At the DFT-HSE06 level, Ba5Mg in P-62m shows a computed VBM–CBM gap of 0.00 eV.
In experiments on unstrained SiC (cubic, F-43m), the smallest direct gap is 6.0 eV (300 K). At the AM05 level, 3C-SiC in F-43m (+1.5% (110) biaxial strain) shows a computed lowest direct bandgap of 4.227 eV.
At the PET-OMAD-S (machine-learned potential) level, rock-salt ScS in Fm-3m shows a shear modulus (VRH average) of 58.34 GPa, a Young's modulus (Voigt–Reuss–Hill average) of 147.7 GPa, an elastic stiffness c11 of 267.6 GPa, an elastic stiffness c12 of 23.76 GPa, an elastic stiffness c44 of 33.85 GPa and a Poisson's ratio (Voigt–Reuss–Hill average) of 0.266.
According to r2SCAN+SOC, FeRh2In in P4/mmm (at 12 GPa) has a DOS within ~0.2 eV of E_F of 0.596 states/eV per atom, a max. atomic spin moment m_s of 3.364 μ_B and a maximum on-site orbital magnetic moment (absolute value) of 0.040 μ_B.